Simulation summary

Task: estimate the r2SCAN result for a (001)-oriented La2Rh5B4 surface [Fmmm] (outermost layer 2 B, subsurface La and, on the other side, outermost layer 3 Rh, subsurface 2 B).
Answer: mean surface excess energy per unit area 2.10 J m⁻² and half the trace of the mean surface stress tensor (tensile positive) 1.1 N/m

Q: What does r2SCAN give for a (001)-oriented Ti5B6 surface [Cmmm] (outermost layer Ti2B4, subsurface Ti3B2 and, on the other side, outermost layer Ti3B2, subsurface Ti2B4)?
A: The mean surface excess energy per unit area is 3.64 J m⁻² and the half the trace of the mean surface stress tensor (tensile positive) is 1.6 N/m.

Q: What does r2SCAN give for a (102)-oriented Ba4SrSn5O15 surface [P4/mmm] (outermost layer SrO, subsurface SnO2 and, on the other side, outermost layer SnO2, subsurface BaO, SnO2, BaO, SnO2, BaO, SnO2 and BaO)?
A: The mean surface excess energy per unit area is 1.59 J m⁻² and the half the trace of the mean surface stress tensor (tensile positive) is 0.3 N/m.

Q: What does r2SCAN give for a (101)-oriented Pt5ZnP surface [P4/mmm] (outermost layer Pt, subsurface Pt and ZnP and, on the other side, outermost layer Pt, subsurface Pt and Pt)?
A: The mean surface excess energy per unit area is 1.87 J m⁻² and the half the trace of the mean surface stress tensor (tensile positive) is 1.7 N/m.

Q: What does r2SCAN give for the (010) surface of Ni3Sn [Pmmn] (ending in NiSn over 2 Ni and, on the other side, ending in 2 Ni over NiSn)?
A: The mean surface excess energy per unit area is 1.97 J m⁻² and the half the trace of the mean surface stress tensor (tensile positive) is 0.7 N/m.

Task: estimate the r2SCAN result for the (112) surface of La2AuGaAl6 [P4mm] (ending in 2 Al over La2Al4 and, on the other side, ending in AuGa over La2Al4).
Answer: mean surface excess energy per unit area 1.02 J m⁻² and half the trace of the mean surface stress tensor (tensile positive) 1.6 N/m

Task: estimate the r2SCAN result for a (010)-oriented alpha-CdP2 surface (outermost layer P, subsurface P and, on the other side, outermost layer Cd, subsurface P).
Answer: mean surface excess energy per unit area 0.82 J m⁻² and half the trace of the mean surface stress tensor (tensile positive) 0.8 N/m

Q: What does r2SCAN give for a (001)-oriented Ba2Pd3AgIn4 surface [P-4m2] (outermost layer half a layer of Ba, subsurface In and, on the other side, outermost layer half a layer of Ba, subsurface Pd)?
A: The mean surface excess energy per unit area is 0.83 J m⁻² and the half the trace of the mean surface stress tensor (tensile positive) is 0.6 N/m.

Task: estimate the r2SCAN result for a (001)-oriented LaPt2Cu3 surface [Cmmm] (outermost layer Pt2Cu, subsurface LaCu2 and, on the other side, outermost layer LaCu2, subsurface Pt2Cu).
Answer: mean surface excess energy per unit area 1.63 J m⁻² and half the trace of the mean surface stress tensor (tensile positive) 1.5 N/m

Task: estimate the r2SCAN+rVV10 result for a (101)-oriented Ca11Bi10 surface [I4/mmm] (outermost layer Ca, subsurface 2 Bi and, on the other side, outermost layer 2 Ca, subsurface 2 Bi).
Answer: mean surface excess energy per unit area 0.66 J m⁻² and half the trace of the mean surface stress tensor (tensile positive) 1.1 N/m

Q: What does r2SCAN give for the (001) surface of Pd5SbAs [P4/mmm] (ending in 2 Pd over As and, on the other side, ending in PdSb over 2 Pd)?
A: The mean surface excess energy per unit area is 1.07 J m⁻² and the half the trace of the mean surface stress tensor (tensile positive) is 2.6 N/m.

Q: What does r2SCAN give for a (10-11)-oriented CaScMg6 surface [P-6m2] (outermost layer ScMg, subsurface CaMg and, on the other side, outermost layer 2 Mg, subsurface 2 Mg and CaMg)?
A: The mean surface excess energy per unit area is 0.88 J m⁻² and the half the trace of the mean surface stress tensor (tensile positive) is 0.4 N/m.

Task: estimate the r2SCAN result for the (110) surface of Nb3Si2 [P4/mbm] (ending in Si over Nb and, on the other side, ending in Nb2Si2 over Si).
Answer: mean surface excess energy per unit area 2.46 J m⁻² and half the trace of the mean surface stress tensor (tensile positive) 2.0 N/m

Q: What does r2SCAN give for a (110)-oriented Cu2ZnSiTe2Se2 surface [C2] (outermost layer half a layer of Zn, subsurface Te and, on the other side, outermost layer half a layer of Zn, subsurface Se)?
A: The mean surface excess energy per unit area is 0.42 J m⁻² and the half the trace of the mean surface stress tensor (tensile positive) is 0.2 N/m.

Task: estimate the r2SCAN result for a (001)-oriented high-temperature V3O5 surface (outermost layer O, subsurface V and O).
Answer: mean surface excess energy per unit area 1.33 J m⁻² and half the trace of the mean surface stress tensor (tensile positive) -0.1 N/m

Q: What does r2SCAN give for a (311)-oriented CuFeCr4S8 surface [F-43m] (outermost layer S (out of 3 S), subsurface Cr, 3 S, S and Cu and, on the other side, outermost layer 2 S (out of 3 S), subsurface S and Fe)?
A: The mean surface excess energy per unit area is 0.92 J m⁻² and the half the trace of the mean surface stress tensor (tensile positive) is 0.4 N/m.

Q: What does r2SCAN give for a (100)-oriented Ba2ZnWO6 surface [Fm-3m] (outermost layer ZnWO4, subsurface O and, on the other side, outermost layer O, subsurface 2 Ba)?
A: The mean surface excess energy per unit area is 1.19 J m⁻², the occupied surface-state energy relative to the VBM is 0.82 eV and the half the trace of the mean surface stress tensor (tensile positive) is 1.9 N/m.

Task: estimate the r2SCAN+rVV10 result for a (31-3)-oriented Ti3Te4 surface [C2/m] (outermost layer TiTe2 (out of TiTe4), subsurface Ti and, on the other side, outermost layer 2 Te (out of TiTe4), subsurface Ti).
Answer: mean surface excess energy per unit area 0.67 J m⁻² and half the trace of the mean surface stress tensor (tensile positive) 0.2 N/m

Q: What does r2SCAN give for a (10-11)-oriented Ca4Ag3Bi surface [R-3m] (outermost layer Ca, subsurface Ag and, on the other side, outermost layer Ag, subsurface Ca)?
A: The mean surface excess energy per unit area is 0.77 J m⁻² and the half the trace of the mean surface stress tensor (tensile positive) is 0.5 N/m.

Task: estimate the r2SCAN result for the (110) surface of Mn3InC [Pm-3m] (ending in MnInC over 2 Mn and, on the other side, ending in 2 Mn over MnInC).
Answer: mean surface excess energy per unit area 1.81 J m⁻² and half the trace of the mean surface stress tensor (tensile positive) 1.3 N/m

Task: estimate the r2SCAN+U result for a (211)-oriented CaFe3Ti4O12 surface [Im-3] (outermost layer O, subsurface O and Fe2Ti2O2 and, on the other side, outermost layer O, subsurface O and O).
Answer: mean surface excess energy per unit area 1.50 J m⁻², onset of empty surface states below the bulk CB edge 0.32 eV and half the trace of the mean surface stress tensor (tensile positive) 0.0 N/m

Task: estimate the r2SCAN result for a (2-11)-oriented Y11Nb3O24 surface [P1] (outermost layer 2 O, subsurface 6 O and, on the other side, outermost layer O, subsurface 2 O, O and 2 O).
Answer: mean surface excess energy per unit area 1.08 J m⁻² and half the trace of the mean surface stress tensor (tensile positive) 2.2 N/m

Q: What does r2SCAN give for a (100)-oriented L21 Ru2MnSi surface (outermost layer MnSi, subsurface 2 Ru and, on the other side, outermost layer 2 Ru, subsurface MnSi)?
A: The mean surface excess energy per unit area is 2.81 J m⁻² and the half the trace of the mean surface stress tensor (tensile positive) is 2.0 N/m.

Task: estimate the r2SCAN+rVV10 result for a (100)-oriented Th3P4-type La3Te4 surface (outermost layer La, subsurface 2 Te and, on the other side, outermost layer 2 Te, subsurface 2 La).
Answer: mean surface excess energy per unit area 0.75 J m⁻² and half the trace of the mean surface stress tensor (tensile positive) 0.4 N/m